{"compound": "ZnInAlTe4", "space_group": "I-4", "system": "Pb substituting for In, 1 in 8", "method": "M05", "remark": "doubtful", "calculated max. energy gap near E_F [eV]": 1.135, "calculated E_LUMO − E_HOMO [eV]": 1.135, "total spin moment m_s of the cell [Bohr magnetons]": 1}